First-principles data

δ-Pd2Al3 (P-3m1), neutral Al-on-Pd antisite, 30-atom cell, Pd-rich by MACE-MPA-0 (machine-learned potential) => formation enthalpy 3.31 eV
orthorhombic Mg3B2O6 (Pnnm), neutral Mg-site vacancy (site 1 of 2), 44-atom simulation cell, with respect to the elemental phases by GGA-PBE (remark: doubtful: it includes the strain energy of another functional's geometry) => formation enthalpy 9.32 eV